CH3CH2I(ads) → C2H5(ads) + I(ads) on Ru(0001) at a CO precoverage of 9.8 nm⁻², surface cell area 1.02 nm² by optB88-vdW//rev-vdW-DF2 (remark: the same calculation in rev-vdW-DF2 missed its lab check on clean surfaces' barriers) -> activation barrier from the adsorbed reactant 0.71 eV, reverse activation barrier from the separately adsorbed products 1.31 eV, energy of the transition state less that on the clean surface, both relative to the gas 0.62 eV